DFT results

Within PBEsol, Ta2As3P (Cm, No. 8) (-2% strain applied along the [001] axis) is found to have a longest As–X distance (X = first-shell neighbor) of 3.042 angstrom and a mean lateral strain ε_lat of 0.447 %.

Bi4AsTe4Cl (C2/m, No. 12) (-3% isotropic strain within the (100) plane) was studied in PBE+D3(BJ), where its longest As–X distance (X = first-shell neighbor) equals 3.019 angstrom and its strain component in the direction normal to (100) equals 3.446 %.

Ga8As5Sb3 (Cm, No. 8) (+1% strain applied along the [001] axis) was studied in PBE, where its longest As–X distance (X = first-shell neighbor) equals 2.567 angstrom and its mean lateral strain ε_lat equals -0.216 %.

Within r²SCAN, rammelsbergite (NiAs2) (Pnnm) (+0.8% biaxial strain in the (001) plane) is found to have a longest As–X distance (X = first-shell neighbor) of 2.463 angstrom and a strain component in the direction normal to (001) of -0.731 %.

Within rev-vdW-DF2, InB5As6 (Amm2, No. 38) (pressure: 6 GPa) is found to have a longest As–X distance (X = first-shell neighbor) of 2.073 angstrom and a volume change of -13.54 %.

Within PBE, Ga5AlP3As3 (Pm) (+1.2% biaxial strain in the (010) plane) is found to have a longest As–X distance (X = first-shell neighbor) of 2.512 angstrom and a strain component in the direction normal to (010) of -0.567 %.

Within PBE, InAlAsP (Pmm2) is found to have a longest As–X distance (X = first-shell neighbor) of 2.634 angstrom.

Within PBE, ZnSnPAs (I212121) is found to have a longest As–X distance (X = first-shell neighbor) of 2.637 angstrom.

RbKAs2F12 (P-1) (-0.8% biaxial strain in the (001) plane) was studied in PBEsol, where its longest As–X distance (X = first-shell neighbor) equals 1.754 angstrom and its strain component in the direction normal to (001) equals 0.317 %.

In3PAsSb (Imm2, No. 44) (-0.75% isotropic strain within the (001) plane) was studied in PBE, where its longest As–X distance (X = first-shell neighbor) equals 2.677 angstrom and its strain component in the direction normal to (001) equals 0.793 %.

Within PBEsol, In6PNAs4 (Pmm2, No. 25) (-2.4% isotropic strain within the (001) plane) is found to have a longest As–X distance (X = first-shell neighbor) of 2.642 angstrom and a strain component in the direction normal to (001) of 2.827 %.

BaZn2As2 (Pnma, No. 62) was studied in LDA, where its longest As–X distance (X = first-shell neighbor) equals 2.560 angstrom.